| Formula | Space group | Case | Method | Remark | Result |
|---|---|---|---|---|---|
| α-quartz SiO2 | P3221 | O vacancy defect next to a substitutional Mg impurity at the Si site | HSE06 | - | binding energy of the complex for Fermi energy at mid-gap (positive = bound) 3.00 eV; binding energy of the complex for Fermi energy at the conduction band edge (positive = bound) 0.53 eV |
| monoclinic ZrO2 | P21/c | substitutional Y impurity at the Zr site next to a substitutional Ta impurity at the Zr site | HSE06 | - | binding energy of the complex for Fermi energy at mid-gap (positive = bound) 0.26 eV; binding energy of the complex for Fermi energy at the conduction band edge (positive = bound) 0.08 eV; binding energy of the complex for neutral pair from neutral constituents (positive = bound) 4.34 eV |
| indium gallium zinc oxide InGaZnO4 | P2/m | In vacancy defect next to a Zn-on-Ga antisite defect, an ordered alloy | r²SCAN | Zn_Ga–v_In can rearrange into a lower defect | binding energy of the complex for Zn(Ga)^{-1} + Vac(In)^{-2} -> (Zn(Ga)-Vac(In))^{-3} (positive = bound) -0.48 eV |
| monoclinic Ga2O3 | - | Ga vacancy defect next to a substitutional Ca impurity at the Ga site | HSE06 | Ca_Ga–v_Ga(0) can rearrange into a lower defect; Ca_Ga–v_Ga can rearrange into a lower defect; v_Ga(+1) can rearrange into a lower defect; the host may rearrange around v_Ga(+1); v_Ga can rearrange into a lower defect | binding energy of the complex for Ca(Ga)^{-1} + Vac(Ga)^{+1} -> (Ca(Ga)-Vac(Ga))^{0} (positive = bound) 1.26 eV |
| α-quartz GeO2 | P3121 | substitutional Y impurity at the Ge site next to a substitutional Al impurity at the Ge site | PBE0 | Al_Ge–Y_Ge can rearrange into a lower defect; the host may rearrange around Al_Ge–Y_Ge(+2); Y_Ge can rearrange into a lower defect; the host may rearrange around Y_Ge(+2); a lower state of Y_Ge(+2) may be missing | binding energy of the complex for Al(Ge)^{0} + Y(Ge)^{+2} -> (Al(Ge)-Y(Ge))^{+2} (positive = bound) 0.62 eV |
| gallium nitride GaN | - | substitutional Si impurity at the Ga site next to a substitutional As impurity at the N site | HSE06 | - | binding energy of the complex for Fermi energy at the valence band edge (positive = bound) -0.46 eV; binding energy of the complex for Fermi energy at mid-gap (positive = bound) -0.06 eV; binding energy of the complex for Fermi energy at the conduction band edge (positive = bound) -0.06 eV; binding energy of the complex for neutral pair from neutral constituents (positive = bound) -0.06 eV |
| bixbyite In2O3 | - | substitutional Mg impurity at the In site next to a substitutional Al impurity at the In site | PBE0 | the host may rearrange around Al_In–Mg_In(+1) | binding energy of the complex for Al(In)^{+1} + Mg(In)^{0} -> (Al(In)-Mg(In))^{+1} (positive = bound) 0.19 eV |
| α-Al2O3 | R-3c | substitutional Ge impurity at the Al site next to a substitutional F impurity at the O site | r²SCAN | some electrons of F_O–Ge_Al(-3) may be the host's own | binding energy of the complex for F(O)^{-1} + Ge(Al)^{-2} -> (F(O)-Ge(Al))^{-3} (positive = bound) 2.25 eV |